melt-quenched amorphous InGaZnO$_{4}$ (quench rate 270 K/ps), In atom (bonded to 5 O; 3.90 Å from the defect) at an O vacancy holding one H (charge +1; as H on metal; the missing O was bonded to 1 In and 2 Ga; nearest metals Ga at 1.8 Å, Ga at 2.0 Å, In at 2.5 Å, In at 3.2 Å and Zn at 3.2 Å) by HSE06 on r2SCAN geometries (remark: such values missed their lab check, which had only other elements; a learned potential made the glass; includes a lasting rearrangement of the glass) => indium-115 quadrupolar coupling C_Q -271 MHz